Q: What does r2SCAN+SOC give for the (110) facet of La₂IrPd (P4/mmm, #123) (7.6 Å film) (remark: doubtful: it includes the strain energy of another functional's geometry)?
A: The surface energy is 0.9 J/m2.

Q: What does MACE-MPA-0 (machine-learned potential) give for the (110) facet of MgSc₃In₂ (P4/mmm, #123) (7.5 Å film)?
A: The surface energy is 1.0 J/m2.

Q: What does TM give for the (112̄0) facet of Ti₃InS₆ (R3̄, #148) (11.6 Å film) (remark: doubtful: it includes the strain energy of another functional's geometry)?
A: The surface energy is 0.5 J/m2.

Task: estimate the DFT (PBEsol) result for the (001) facet of KInS (Cmcm, #63) (6.0 Å film).
Answer: surface energy 0.2 J/m2

Q: What does DFT (r2SCAN) give for the (10-11) surface of Rh3Al4 (R-3m) (10.7 Å film)?
A: The surface energy is 2.0 J/m2.

Q: What does hybrid DFT (HSE06) give for the (112̄0) facet of VPdS₂ (P6̄m2, #187) (6.1 Å film) (remark: doubtful: it includes the strain energy of another functional's geometry)?
A: The surface energy is 1.1 J/m2.

Q: What does DFT (r2SCAN) give for the (100) facet of YCo₂Ga₂ (I4/mmm, #139) (6.0 Å film)?
A: The surface energy is 2.0 J/m2.

Q: What does DFT (r2SCAN) give for the (10-11) surface of Pd7Ag6 (R-3m) (13.3 Å film)?
A: The surface energy is 1.2 J/m2.